DFT results

## InGaZnO4 (amorphous, low density, 5.53 g/cm³), O atom (neighbours Ga at 1.83 Å (which has 5 O), Zn at 1.90 Å (4 O), Zn at 1.91 Å (4 O)), defect-free, quenched sample 7, 1 eV broadening, energy scale calibrated to ZnO's measured peak
r2SCAN with half a core hole results
remark: such values missed their lab check; a learned potential made the glass
oxygen K-edge photoabsorption onset (defined by σ reaching 0.25 Mb): 532.32 eV
normalized first moment of the O K-edge XAS spectrum over 528–548 eV: 539.17 eV
E_peak (O K-edge XAS, peak 1 of 3): 534.8 eV
energy of the 2nd of 3 maxima in the oxygen K-edge X-ray absorption spectrum: 536.6 eV
energy of the 3rd of 3 peaks in the O K-edge XAS spectrum: 541.5 eV